According to r2SCAN meta-GGA, rhombohedral O6RhSmSr3 (space group R-3c) (at 300 kelvin) has a 50% quantile of the κ_L-weighted phonon frequency distribution for a 100 nm grain size of 80 cm-1 and a 90% quantile of the κ_L-weighted phonon frequency distribution for a 100 nm grain size of 201 cm-1. According to HSE06 hybrid DFT, monoclinic Ag2MnP2S6 (space group C2/c) has an electronic part of the relative permittivity (ε_el) of 5.86, an index of refraction (n) of 2.42, a birefringence of 0.419, an optical reflectivity at photon energies below E_g of 0.173 and an optical polarizability of 33.4 Å³ per formula unit. At the HSE06 hybrid DFT level, hexagonal BFO3Pb2 (space group P6_3/m) shows an electronic part of the relative permittivity (ε_el) of 3.78, an index of refraction (n) of 1.94, a birefringence of 0.111, an optical reflectivity at photon energies below E_g of 0.103 and an optical polarizability of 12.9 Å³ per formula unit. According to r2SCAN meta-GGA, Ba2Gd2Si4O13 (space group C2/c) has a F_vib including zero-point energy at 50 K of 80 meV atom⁻¹, a F_vib including zero-point energy at 100 K of 78 meV atom⁻¹, a F_vib including zero-point energy at 200 K of 69 meV atom⁻¹, a F_vib including zero-point energy at 298 K of 53 meV atom⁻¹, a F_vib including zero-point energy at 600 K of -30 meV atom⁻¹ and a F_vib including zero-point energy at 1000 K of -193 meV atom⁻¹. At the r²SCAN+SOC level, electrons in tetragonal CaCu2Si2 (space group I4/mmm) (remark: The undoped crystal's own electrons and holes change the coefficient by 10 μV/K or more up to 10²¹ per cm³ at 300 K, up to 10²¹ at 600 K and up to 10²¹ at 900 K, and the second set's often at heavier doping and lower temperature too. Those values, of which some even have their sign reversed, hang on the overlap, and on giving electrons and holes the same relaxation time. r2SCAN can close a real gap) shows a S (300 K, doping 1e+18 cm⁻³) of 1 μV K⁻¹, a S (300 K, doping 1e+19 cm⁻³) of 1 μV K⁻¹, a S (300 K, doping 1e+20 cm⁻³) of 1 μV K⁻¹ and a S (300 K, doping 1e+21 cm⁻³) of 2 μV K⁻¹. According to r2SCAN meta-GGA, orthorhombic BaGa3LaO7 (space group Cmm2) (at 300 kelvin) has a median heat-carrier MFP of 15 nm, a median group speed of heat-conducting phonon modes of 2.4 km s⁻¹ and a median lifetime of heat-carrying phonons of 5.2 ps. According to r2SCAN meta-GGA, Ca3TeO6 (space group P21/c) (at 600 K) has a grain-interior phonon thermal conductivity parallel to a at 100 nm grain size of 1.7 W/m-K, an intragrain lattice thermal conductivity along b for a grain size of 100 nm of 1.8 W/m-K and a grain-interior phonon thermal conductivity parallel to c at 100 nm grain size of 1.7 W/m-K. According to r²SCAN+rVV10 and r²SCAN, ZnInGaTeS3 (space group P1) (remark: signs depend on the cell's orientation) has a piezoelectric stress constant (e11) of 0.07 C/m2, a piezoelectric stress constant (e12) of 0.04 C/m2, a piezoelectric stress constant (e13) of 0.05 C/m2, a piezoelectric stress constant (e14) of -0.15 C/m2, a piezoelectric stress constant (e15) of 0.05 C/m2 and a piezoelectric stress constant (e16) of 0.00 C/m2. At the r2SCAN meta-GGA level, AgFeOSe (space group P4/nmm) (remark: has imaginary modes) shows a largest imaginary phonon frequency of -9 cm-1. According to r2SCAN meta-GGA, hexagonal CaOSeZn (space group P6_3mc) has a Ca RMS displacement per axis at 298 K of 0.101 Å, a Zn RMS displacement per axis at 298 K of 0.103 Å, an O RMS displacement per axis at 298 K of 0.096 Å and a Se RMS displacement per axis at 298 K of 0.094 Å. At the r2SCAN meta-GGA level, EuGe2-type BaSi2 shows an unscreened plasma energy ħω_pl of 3.5 eV, an rms electron speed at E_F of 0.64 ×10⁶ m/s, a sum of the spin-up and spin-down DOS at the Fermi energy of 0.28 per eV per atom, a λ of 0.35, a transport EPC parameter of 0.35 and an energy below which phonons contribute 50% of the transport coupling constant λ_tr of 22 meV. According to r2SCAN meta-GGA, trigonal Mg2P2Zn (space group P3m1) has a calculated band gap of 1.37 eV.